## 4H-SiC, calcium substitutional on silicon (Ca_Si), 4H, Si(k) site, charge state +1, 3 unpaired electrons, free-carrier scattering neglected, defect concentration 1 × 10²⁰ cm⁻³
PBEsol (partly with r2SCAN force constants) + T-matrix and Boltzmann transport results
remark: the same calculation in r2SCAN missed its lab check on dopants that give free carriers; the defect's scattering is probably a little low; leaves out scattering by the defect's spin or reorientation; from a small supercell, whose images affect the defect strongly
mean inverse phonon lifetime at 2 THz from defect-induced force-constant changes alone: 1.5 ns⁻¹
mean inverse phonon lifetime at 3 THz from defect-induced force-constant changes alone: 13 ns⁻¹
mean inverse phonon lifetime at 4 THz from defect-induced force-constant changes alone: 190 ns⁻¹
mean inverse phonon lifetime at 6 THz from defect-induced force-constant changes alone: 120 ns⁻¹
mean inverse phonon lifetime at 8 THz from defect-induced force-constant changes alone: 110 ns⁻¹
mean inverse phonon lifetime at 12 THz from defect-induced force-constant changes alone: 96 ns⁻¹